Calculated properties

Task: estimate the WC result for the (11-20) surface of MgPb2S2Se (space group P3m1) (8.1 Å film).
Answer: ionisation energy 5.0 eV

Q: What does PBEsol give for a (100) slab of sodium magnesium antimonide NaMgSb (space group No. 129) (11.5 Å film)?
A: The ionisation energy is 4.2 eV.

Q: What does MS1 give for a (100) slab of RbIO3 (space group No. 31) (12.6 Å film)?
A: The ionisation energy is 6.0 eV.

Q: What does HSE06 give for the (100) surface of SnTaO3 (space group C2) (10.3 Å film)?
A: The ionisation energy is 6.0 eV.